Computed values

(101) twin plane in monoclinic HfO2 by HSE06 (remark: from thin grains and few k-points, so it can be tenths of an eV off) → computed gap energy Eg 5.87 eV, highest occupied level relative to the bulk valence band maximum -0.03 eV, lowest unoccupied level minus the bulk CBM 0.17 eV
Σ21 (4-21)[11-2] symmetric tilt grain boundary in diamond-cubic Si by HSE06 (remark: from thin grains and few k-points, so it can be tenths of an eV off) → computed gap energy Eg 1.52 eV, highest occupied level relative to the bulk valence band maximum -0.08 eV, lowest unoccupied level minus the bulk CBM 0.31 eV
AlN (P6_3mc, #186), ordered alloy with Be substituting for 1 of 8 Al atoms, WZ structure, P3m1 Al7BeN8 cell, charge state q = 0, tension ∥ [0001], other σij = 0 by r2SCAN (remark: on a coarse k-mesh that may miss the band edges) → band gap at the r2SCAN peak stress (highest occupied to lowest unoccupied level, zero if the solute adds carriers) 0.00 eV
GaAs (F-43m), in tension along [110], other stresses relaxed by HSE06 on r²SCAN geometries (remark: on a coarse k-mesh that may miss the band edges) → Eg at σ_max(r2SCAN) 0.00 eV
Σ59 (7-13)[11-2] symmetric tilt grain boundary in diamond-cubic C by r2SCAN (remark: from thin grains and few k-points, so it can be tenths of an eV off) → computed gap energy Eg 4.64 eV
GaN (P6_3mc, #186), WZ, isotropic in-plane tensile strain in (11-20), out-of-plane σzz = 0 by r2SCAN (remark: on a k-mesh that may miss the band edges) → computed Eg (ε_biaxial = 10%) 0.45 eV, computed Eg (ε_biaxial = 12%) 0.13 eV
Σ51 (117)[1-10] symmetric tilt grain boundary in rock-salt MgO by HSE06 (remark: from thin grains and few k-points, so it can be tenths of an eV off; the two grains' band edges are offset, which narrows the gap) → computed gap energy Eg 4.89 eV, highest occupied level relative to the bulk valence band maximum 0.06 eV, lowest unoccupied level minus the bulk CBM -1.56 eV
SiC (P6_3mc, #186), 4H polytype, pure shear stress on the (0001) plane in the [1-100] direction by HSE06 on r²SCAN geometries (remark: on a coarse k-mesh that may miss the band edges) → Eg at σ_max(r2SCAN) 0.29 eV
Ge (Fd-3m, #227), ordered alloy with Si substituting for 1 of 2 Ge atoms, electrically neutral F-43m cell of GeSi, shear loading along [11-2] on (111), fully relaxed apart from the imposed shear by HSE06 on r²SCAN geometries (remark: on a coarse k-mesh that may miss the band edges) → band gap at the r2SCAN peak stress (highest occupied to lowest unoccupied level, zero if the solute adds carriers) 0.00 eV
InP (F-43m, #216), [111] tensile test at a constant confining pressure of 4 GPa, other stresses relaxed, stress and strain measured from the hydrostatically compressed state by HSE06 on r²SCAN geometries (remark: past the first instability in r2SCAN; on a coarse k-mesh that may miss the band edges) → Eg at σ_max(r2SCAN) 0.00 eV
(01-12) twin boundary in corundum Al2O3 by HSE06 (remark: from thin grains and few k-points, so it can be tenths of an eV off) → computed gap energy Eg 7.86 eV, highest occupied level relative to the bulk valence band maximum 0.04 eV, lowest unoccupied level minus the bulk CBM -0.26 eV
Σ5 (310)[001] symmetric tilt grain boundary in rutile SnO2 by PBEsol (remark: from thin grains and few k-points, so it can be tenths of an eV off) → computed gap energy Eg 0.88 eV
Ga2O3 (C2/m, #12), β-Ga2O3 structure, b < c < a, β = 104°, uniaxial tensile stress along [100] by r2SCAN (remark: on a coarse k-mesh that may miss the band edges) → Eg at σ_max(r2SCAN) 2.48 eV
LiNbO3 (R3c, #161), LiNbO3-type phase, stretched in the [10-10] direction under uniaxial stress conditions by HSE06 on r²SCAN geometries (remark: on a coarse k-mesh that may miss the band edges) → Eg at σ_max(r2SCAN) 4.52 eV
Si3N4 (P6_3/m, #176), decohesion between adjacent (0001) planes, β-Si3N4 structure, cleaved at an interlayer spacing of 1.45 Å, each surface terminated by both Si and N by r2SCAN (remark: on a k-mesh that may miss the band edges) → computed Eg (rigid opening δ = 1.4 Å) 1.46 eV, computed Eg (rigid opening δ = 1.9 Å) 1.04 eV, computed Eg (rigid opening δ = 2.6 Å) 0.84 eV, computed Eg (rigid opening δ = 3.6 Å) 0.78 eV